* ordered In0.5Al0.5Sb in R3m, #160, uniaxial strain ε = -3% along [0001]: DFT-PBE volume 32.7 Å^3/atom